Computed values

o-phase Hf₀.₅Zr₀.₅O₂ with W(001) top and bottom electrodes and 6.0 added O per nm², W atom (bonded to 2 O at 2.08 to 2.11 Å and 8 W at 2.74 to 3.40 Å; 2.4 Å from the defect's centre; in the electrode's outer plane that the polarization points towards) at an O vacancy (2.1 Å into the orthorhombic Hf0.5Zr0.5O2 from the electrode's outer plane that the polarization points towards) in a stack
functional: PBEsol ΔSCF on r2SCAN geometries
remark: atoms' shifts narrowly missed their lab check; one small model of the interface; the stack has a lower, rebuilt form
W 4f core-level shift relative to the same atom in the defect-free structure: -0.18 eV
W 4f initial-state shift referenced to the same atom without the defect: -0.17 eV
final-state contribution to the W 4f core-level shift relative to the same atom without the defect: -0.01 eV

monoclinic HfO2(010) between W(110) electrodes, W atom (bonded to 10 W at 2.64 to 3.15 Å and 1 Hf at 3.18 Å; 3.8 Å from the defect's centre; in the electrode's outer plane) at C on O's site (1.4 Å outside the electrode's outer plane) in a stack
functional: LAK ΔSCF on r2SCAN geometries
remark: atoms' shifts narrowly missed their lab check; one small model of the interface; atoms move off their sites
W 4f core-level shift relative to the same atom in the defect-free structure: -0.51 eV

ordered Hf₀.₅Zr₀.₅O₂ [Pc], substitutional tungsten on the hafnium site neighboring an oxygen vacancy, polar orthorhombic phase, Hf and Zr in alternate (001) planes, charge +2, on the O site with 2 Hf at 2.13 to 2.25 Å and 2 Zr at 2.13 to 2.26 Å, atom: W with 6 O at 1.85 to 2.19 Å, part of the defect
functional: PBEsol ΔSCF on r2SCAN geometries
remark: such values missed their lab check, which had only other elements; the ground state's spin is unsure
W 4f core-level binding energy shift relative to substitutional W on the Hf site in charge state +2: -1.49 eV